* alpha-magnesium dichloride [R-3m]: r2SCAN+rVV10 mass per unit volume 2.38 g/cm^3, cohesive energy of the solid 3.71 eV/atom [expt.: density 2.333 g/cm³ (chloromagnesite, 298 K, X-ray diffraction), cohesive energy 247.4 kcal/mol, or 3.576 eV per atom (298 K)]